Computed values

Q: What does LDA give for CTiV (P3m1) (superlattice period 1 + 1)?
A: The density of states within about 0.4 eV of the Fermi level is 0.872 states/eV per atom.

Q: What does GFN1-xTB (tight binding) give for GeSi7 (R3) (on the lattice of SnSi7)?
A: The density of states within about 0.2 eV of the Fermi level is 0.109 states/eV per atom.

Q: What does r2SCAN+SOC give for MnFe₂Si (Fm-3m) (-0.75% axial strain in the [001] direction)?
A: The density of states within about 0.2 eV of the Fermi level is 0.835 states/eV per atom, the largest spin moment on one atom is 2.821 μB and the largest orbital moment on one atom, in size is 0.019 μB.

Q: What does DD-RSH-CAM give for K4OBrI (I4mm)?
A: The computed smallest direct gap is 4.447 eV.

Q: What does r2SCAN give for Cr2MoFe (Fm-3m) (on the lattice of V2MoFe) (remark: doubtful)?
A: The mean distance to the nearest neighbour is 2.556 Å and the mean distance from the Cr site to its 8 nearest neighbours is 2.556 Å.

Task: estimate the HLE17 result for strontium selenate (I4₁/a).
Answer: computed smallest direct gap 4.477 eV

Task: estimate the PET-OMAD-S (machine-learned potential) result for TiTaGe (P4/nmm).
Answer: energy of formation -0.49 eV per atom

Q: What does Stillinger-Weber (force field) give for Zn4S2SeTe (Pm) (remark: without LO-TO splitting)?
A: The top optical phonon is 436 cm⁻¹.

Task: estimate the DSH result for RbZn₂AlS₄ (I-42m).
Answer: computed band gap 3.19 eV

Task: estimate the rVV10+SOC result for Zr₂Si₃C₅ (Imm2).
Answer: computed band gap 0.00 eV

Task: estimate the HSE06 result for MoGeO2 (R-3m).
Answer: mean Fermi velocity 7.421 10⁵ m/s, shear modulus (Hill average) 90.90 GPa, Young's modulus (Hill average) 229.9 GPa, elastic constant C11 320.4 GPa, elastic constant C12 121.6 GPa and elastic constant C13 38.71 GPa

Task: estimate the PBEsol+SOC result for DyMn2O6 (P-31m).
Answer: largest spin moment on one atom 4.847 μB and largest orbital moment on one atom, in size 2.129 μB

Q: What does rev-vdW-DF2 give for Sc2GeSe (R-3m) (on the lattice of Sc2GeS)?
A: The density of states within about 0.2 eV of the Fermi level is 0.256 states/eV per atom and the mean Fermi velocity is 5.049 10⁵ m/s.

Q: What does PBEsol give for KNaZnS₂ (C2/c)?
A: The energy of formation is -1.02 eV per atom.

Task: estimate the HSE06 result for RbNaPtC₂ (P3m1).
Answer: energy of formation -0.07 eV per atom

Task: estimate the PBEsol result for MgSnBr₆ (R-3) (biaxial ε∥ = -1.5%, (0001) plane).
Answer: lowest optical phonon at the zone centre (negative if imaginary) 47.18 cm⁻¹

Task: estimate the HSE06 result for Cd₄SbAsCl₂ (I-4).
Answer: computed smallest direct gap 1.339 eV

Task: estimate the CHGNet 0.3.0 (machine-learned potential) result for hexagonal InGaO3 (P63/mmc).
Answer: lowest optical phonon at the zone centre (negative if imaginary) 74.14 cm⁻¹

Q: What does LDA give for Sc₄AsP₂Te (Cmmm)?
A: The computed band gap is 0.00 eV.

Q: What does AM05 give for TiNbVW (F-43m) (under 6 GPa pressure)?
A: The density of states within about 0.2 eV of the Fermi level is 1.569 states/eV per atom and the mean Fermi velocity is 4.051 10⁵ m/s.

Task: estimate the SevenNet-0+D3(BJ) (machine-learned potential) result for Ba2ZnF6 (P-3m1).
Answer: shear modulus (Hill average) 30.17 GPa, Young's modulus (Hill average) 79.51 GPa, elastic constant C11 107.8 GPa, elastic constant C12 49.40 GPa, elastic constant C13 58.13 GPa and elastic constant C33 108.5 GPa

Q: What does PBEsol give for Hf₄PtCo (P4/mmm)?
A: The net moment is 0.08 μB per atom.

Task: estimate the r2SCAN result for TaNb₃As₂P₂ (Cm) (biaxial ε∥ = -1.2%, (001) plane).
Answer: lattice constant a 11.94 Å, lattice constant b 3.347 Å, lattice constant c 6.868 Å, density 8.455 g/cm³, mean distance to the nearest neighbour 2.543 Å and shortest distance from Nb to its first shell of neighbours 2.515 Å

Q: What does PET-OMat-S (machine-learned potential) give for ZrIn₂Ga (I4/mmm)?
A: The bulk modulus is 85 GPa.